r2SCAN gives Y2Ni5Zn12 [R-3m] a spectral reflectance R(λ) at 450 nm of 52 %, a spectral reflectance R(λ) at 550 nm of 56 %, a spectral reflectance R(λ) at 633 nm of 62 % and a spectral reflectance R(λ) at 650 nm of 63 %. r2SCAN+rVV10 gives BaSr2In2Sb4 [C2/m] a spectral reflectance R(λ) at 450 nm of 44 %, a spectral reflectance R(λ) at 550 nm of 42 %, a spectral reflectance R(λ) at 633 nm of 41 % and a spectral reflectance R(λ) at 650 nm of 41 %. r2SCAN predicts that ZrRuPtZn [F-43m] has a spectral reflectance R(λ) at 450 nm of 48 %, a spectral reflectance R(λ) at 550 nm of 45 %, a spectral reflectance R(λ) at 633 nm of 45 % and a spectral reflectance R(λ) at 650 nm of 47 %. r2SCAN gives TiPd₁₄Ag [P4/mmm] a spectral reflectance R(λ) at 450 nm of 64 %, a spectral reflectance R(λ) at 550 nm of 70 %, a spectral reflectance R(λ) at 633 nm of 70 % and a spectral reflectance R(λ) at 650 nm of 70 %. r2SCAN predicts that LaMgGe₂ [I4₁/amd] has a spectral reflectance R(λ) at 450 nm of 49 %, a spectral reflectance R(λ) at 550 nm of 52 %, a spectral reflectance R(λ) at 633 nm of 52 % and a spectral reflectance R(λ) at 650 nm of 52 %. r2SCAN+rVV10 predicts that BaAgInBi₂ [I4̄m2] has a spectral reflectance R(λ) at 450 nm of 54 %, a spectral reflectance R(λ) at 550 nm of 53 %, a spectral reflectance R(λ) at 633 nm of 49 % and a spectral reflectance R(λ) at 650 nm of 48 %. r2SCAN gives ScPtAs [F-43m] a spectral reflectance R(λ) at 450 nm of 46 %, a spectral reflectance R(λ) at 550 nm of 45 %, a spectral reflectance R(λ) at 633 nm of 44 % and a spectral reflectance R(λ) at 650 nm of 44 %. r2SCAN predicts that Ni₂AuGa₂ [P4/mbm] has a spectral reflectance R(λ) at 450 nm of 48 %, a spectral reflectance R(λ) at 550 nm of 54 %, a spectral reflectance R(λ) at 633 nm of 49 % and a spectral reflectance R(λ) at 650 nm of 48 %. r2SCAN gives Ba₂Zn₄InSi₃ [P4̄m2] a spectral reflectance R(λ) at 450 nm of 55 %, a spectral reflectance R(λ) at 550 nm of 49 %, a spectral reflectance R(λ) at 633 nm of 48 % and a spectral reflectance R(λ) at 650 nm of 47 %. r2SCAN gives BiSc₄Te₂Se [P2/m] a spectral reflectance R(λ) at 450 nm of 33 %, a spectral reflectance R(λ) at 550 nm of 30 %, a spectral reflectance R(λ) at 633 nm of 34 % and a spectral reflectance R(λ) at 650 nm of 34 %. r2SCAN predicts that Hf2NiGe [P21/m] has a spectral reflectance R(λ) at 450 nm of 40 %, a spectral reflectance R(λ) at 550 nm of 45 %, a spectral reflectance R(λ) at 633 nm of 51 % and a spectral reflectance R(λ) at 650 nm of 52 %. r2SCAN gives Ba₃Ga₂Al₄ [C2/m] a spectral reflectance R(λ) at 450 nm of 48 %, a spectral reflectance R(λ) at 550 nm of 47 %, a spectral reflectance R(λ) at 633 nm of 45 % and a spectral reflectance R(λ) at 650 nm of 45 %.